DFT results

We ran rVV10 on GaB2N2Sb (Cm) and found that its mean density of states in a window of roughly ±0.2 eV centred on EF is 0.300 states/eV per atom.
We ran PBEsol on ZrNb2CN2 (Immm) and found that its mean density of states in a window of roughly ±0.2 eV centred on EF is 0.399 states/eV per atom.
We ran revPBE on Pt2CoNi (I-4m2) and found that its mean density of states in a window of roughly ±0.2 eV centred on EF is 1.143 states/eV per atom, its average electron speed at the Fermi level is 2.995 10⁵ m/s, its near-EF spin polarization is -56.78 % and its highest spin magnetic moment among all atomic sites is 1.887 Bohr magnetons.
We ran PBE on WTiS2Se2 (P3m1) (at 6 GPa) and found that its mean density of states in a window of roughly ±0.2 eV centred on EF is 0.311 states/eV per atom.
When ordered W0.25Mo0.75N (P2/m) (+2.4% biaxial strain in the (010) plane, other dimensions held) is calculated with PBEsol, the mean density of states in a window of roughly ±0.2 eV centred on EF is 0.495 states/eV per atom, the strain-induced change in total energy is 32.33 meV atom⁻¹ and the average in-plane stress (tensile positive) is 20.64 GPa.
When HfZr2TiN4 (Pmm2) is calculated with PBE, the mean density of states in a window of roughly ±0.2 eV centred on EF is 0.372 states/eV per atom.
When Na (Im-3m) is calculated with PBE, the mean density of states in a window of roughly ±0.2 eV centred on EF is 0.452 states/eV per atom and the average electron speed at the Fermi level is 10.83 10⁵ m/s.
We ran AM05 on Ti2PBr (P-6m2) (+2% biaxial strain in the (0001) plane, other dimensions held) and found that its mean density of states in a window of roughly ±0.2 eV centred on EF is 0.793 states/eV per atom and its average electron speed at the Fermi level is 1.952 10⁵ m/s.
When NbWSe3Te (P3m1) is calculated with optB88-vdW, the mean density of states in a window of roughly ±0.2 eV centred on EF is 0.679 states/eV per atom.
We ran PBE on HfZr2CrN4 (P4mm) (remark: not the ground state) and found that its mean density of states in a window of roughly ±0.2 eV centred on EF is 0.350 states/eV per atom, its near-EF spin polarization is 13.59 % and its highest spin magnetic moment among all atomic sites is 2.777 Bohr magnetons.
When ordered MnSe0.5Te0.5 (P-6m2) (-1.2% uniaxial strain along [0001]) is calculated with AM05 (remark: doubtful), the mean density of states in a window of roughly ±0.2 eV centred on EF is 0.256 states/eV per atom.
We ran LDA on Pr2O2Se (P-3m1) and found that its mean density of states in a window of roughly ±0.2 eV centred on EF is 3.752 states/eV per atom, its near-EF spin polarization is 100 % and its highest spin magnetic moment among all atomic sites is 1.924 Bohr magnetons.
We ran LDA on AlAgCu2 (P-3m1) (remark: doubtful) and found that its mean density of states in a window of roughly ±0.2 eV centred on EF is 0.268 states/eV per atom.
We ran vdW-DF-C09 on NbWC (P3m1) and found that its mean density of states in a window of roughly ±0.2 eV centred on EF is 0.365 states/eV per atom and its average electron speed at the Fermi level is 6.291 10⁵ m/s.
When MoMnP2 (P-3m1) is calculated with PBE, the mean density of states in a window of roughly ±0.2 eV centred on EF is 0.524 states/eV per atom, the average electron speed at the Fermi level is 3.765 10⁵ m/s, the near-EF spin polarization is -0.06 % and the highest spin magnetic moment among all atomic sites is 1.771 Bohr magnetons.
When TaCrTiC (P-3m1) (at 15 GPa) is calculated with LAK, the mean density of states in a window of roughly ±0.2 eV centred on EF is 0.814 states/eV per atom.
We ran LDA on face-centered cubic Tl and found that its mean density of states in a window of roughly ±0.2 eV centred on EF is 0.515 states/eV per atom and its average electron speed at the Fermi level is 12.03 10⁵ m/s.
We ran LDA (VWN) on Fe7Mo (Im-3m) (on the lattice of Fe7Co) and found that its mean density of states in a window of roughly ±0.2 eV centred on EF is 0.782 states/eV per atom, its near-EF spin polarization is 6.78 % and its highest spin magnetic moment among all atomic sites is 2.247 Bohr magnetons.
We ran PBE on GaP (Fm-3m) (on the lattice of InP) and found that its mean density of states in a window of roughly ±0.2 eV centred on EF is 0.672 states/eV per atom and its average electron speed at the Fermi level is 7.312 10⁵ m/s.
When FePtNi2 (Pmma) (-2.4% uniaxial strain along [100]) is calculated with PBEsol, the mean density of states in a window of roughly ±0.2 eV centred on EF is 0.808 states/eV per atom, the near-EF spin polarization is -57.35 %, the highest spin magnetic moment among all atomic sites is 2.942 Bohr magnetons, the strain-induced change in total energy is 6.946 meV atom⁻¹ and the stress along the uniaxial loading direction (positive for tension) is -8.165 GPa.
When CaTe3 (P4/mmm) is calculated with r2SCAN (remark: doubtful), the mean density of states in a window of roughly ±0.2 eV centred on EF is 0.265 states/eV per atom.
When D022 TaAl3 is calculated with PBE, the mean density of states in a window of roughly ±0.2 eV centred on EF is 0.162 states/eV per atom and the average electron speed at the Fermi level is 3.405 10⁵ m/s.
When ordered W0.5Mo0.5O3 (P4/mmm) (at 2.5 GPa) is calculated with TPSS, the mean density of states in a window of roughly ±0.2 eV centred on EF is 0.062 states/eV per atom.
When TiTaC2 (P4/mmm) is calculated with AM05, the mean density of states in a window of roughly ±0.2 eV centred on EF is 0.301 states/eV per atom and the average electron speed at the Fermi level is 6.736 10⁵ m/s.
We ran LDA on NaCl-type SnAs and found that its mean density of states in a window of roughly ±0.2 eV centred on EF is 0.302 states/eV per atom, its average electron speed at the Fermi level is 15.41 10⁵ m/s, its shear modulus (VRH average) is 43.20 GPa, its polycrystalline Young's modulus (Hill) is 109.0 GPa, its elastic stiffness constant C11 is 172.9 GPa and its elastic stiffness constant C12 is 27.55 GPa.
We ran GFN1-xTB (tight binding) on CSi3 (P3m1) (+5.4% shear strain between [0001] and [1-100]) and found that its mean density of states in a window of roughly ±0.2 eV centred on EF is 0.052 states/eV per atom, its strain-induced change in total energy is 7.638 meV atom⁻¹ and its shear stress τ is 2.753 GPa.
When SbB3N4 (P-6m2) is calculated with r2SCAN+rVV10, the mean density of states in a window of roughly ±0.2 eV centred on EF is 0.289 states/eV per atom.
When Ni3Cu3Sn2 (R-3m) is calculated with PBEsol, the mean density of states in a window of roughly ±0.2 eV centred on EF is 0.459 states/eV per atom.
When Ag3Al5 (Amm2) is calculated with r2SCAN+D4, the mean density of states in a window of roughly ±0.2 eV centred on EF is 0.319 states/eV per atom.
We ran WC on PtCoPd6 (R-3m) and found that its mean density of states in a window of roughly ±0.2 eV centred on EF is 1.398 states/eV per atom, its near-EF spin polarization is -30.42 % and its highest spin magnetic moment among all atomic sites is 2.160 Bohr magnetons.
When GeTi2SnS6 (P4/mmm) is calculated with r2SCAN, the mean density of states in a window of roughly ±0.2 eV centred on EF is 0.251 states/eV per atom.
We ran PBE on ZrRu3C (Pm-3m) (at 6 GPa) and found that its mean density of states in a window of roughly ±0.2 eV centred on EF is 0.284 states/eV per atom.